Task: estimate the r2SCAN result for a Ga vacancy with added 3 H near the interface of amorphous Al2O3 on amorphous InGaZnO4 (2.2 Å into the amorphous InGaZnO4 from interface 1) (remark: one site in one model; shallow levels aren't counted; the passivant doesn't stay bonded at the defect; the defect moves or rebonds away from this site; includes a wider rearrangement of the stack; its depth differs with its charge).
Answer: stable charge with the Fermi level at the VBM of amorphous InGaZnO4 2 e and stable charge with the Fermi level at the CBM of amorphous InGaZnO4 0.00 e

Task: estimate the TASK result for Si-site In near the a-SiO2/a-InGaZnO4 interface (a-SiO2 side, 5.8 Å from interface 2, site with 4 O nearest neighbors) (remark: one site in one model; shallow levels aren't counted).
Answer: stable charge with the Fermi level at the VBM of amorphous InGaZnO4 2 e and stable charge with the Fermi level at the CBM of amorphous InGaZnO4 -1 e